Compound & System & Functional & Remark & Result \\
\hline
low-density a-InGaZnO4 (ρ = 5.53 g/cm³) & O atom (neighbours Ga at 1.88 Å (which has 4 O), In at 2.12 Å (5 O), In at 2.18 Å (5 O); 2.89 Å from the defect) at an O vacancy (charge +2; the missing O was bonded to 3 In; nearest metals In at 2.3 Å, In at 2.4 Å, In at 3.0 Å, Ga at 3.5 Å and In at 3.6 Å) & LAK with a full core hole on r²SCAN geometries & such values missed their lab check; a learned potential made the glass; includes a lasting rearrangement of the glass & O K-edge absorption onset shift relative to the same atom without the defect -0.22 eV; O K-edge NEXAFS centroid shift referenced to the same atom without the defect -0.02 eV \\
amorphous indium gallium zinc oxide with an atomic ratio of In:Ga:Zn = 1:3:2 & O atom (neighbours Ga at 1.90 Å (which has 4 O), Ga at 2.04 Å (5 O), Zn at 2.05 Å (4 O); 2.38 Å from the defect) at an O vacancy (charge +2; the missing O was bonded to 2 In, 1 Ga and 1 Zn; nearest metals In at 2.1 Å, Ga at 2.2 Å, Zn at 2.5 Å, Zn at 3.6 Å and In at 3.6 Å) & r²SCAN with a full core hole & such values missed their lab check; a learned potential made the glass & O K-edge absorption onset shift relative to the same atom without the defect -0.15 eV; O K-edge NEXAFS centroid shift referenced to the same atom without the defect -0.66 eV \\
amorphous indium gallium zinc oxide with an atomic ratio of In:Ga:Zn = 1:1:4 & O atom (neighbours Ga at 1.86 Å (which has 4 O), Zn at 2.07 Å (4 O), Zn at 2.09 Å (4 O), In at 2.19 Å (5 O); 2.15 Å from the defect) at an O vacancy (charge 0; the missing O was bonded to 1 In, 1 Ga and 1 Zn; nearest metals In at 1.9 Å, Zn at 2.0 Å, Ga at 2.0 Å, Zn at 3.2 Å and Zn at 3.3 Å) & r²SCAN with half a core hole & such values missed their lab check; a learned potential made the glass; it may ionize in a larger cell & O K-edge absorption onset shift relative to the same atom without the defect -0.23 eV; O K-edge NEXAFS centroid shift referenced to the same atom without the defect -0.15 eV \\
non-crystalline In2O3 & O atom (of those within 4 Å) whose 1s level changes most at an O vacancy (charge +2) & r²SCAN with a full core hole & such values missed their lab check; a learned potential made the glass; some sites aren't minima in HSE06; some sites include a lasting rearrangement of the glass & average defect-induced shift in the oxygen K-edge absorption onset over 16 sites, each referenced to the same atom without the defect -0.18 eV; shift of the O K-edge absorption threshold with respect to the same atom in the absence of the defect, minimum across 16 sites -0.58 eV; defect-induced shift of the O K-edge XAS onset for the same atom (highest of 16 sites) 0.14 eV; 1σ width of the distribution of O K-edge absorption onset shifts over 16 sites 0.24 eV; shift of the onset of the O K-edge absorption (relative to the same atom without the defect, mean over the 9 sites where it's bonded to 3 In) -0.22 eV; shift of the onset of the O K-edge absorption (relative to the same atom without the defect, mean over the 7 sites where it's bonded to 4 In) -0.13 eV \\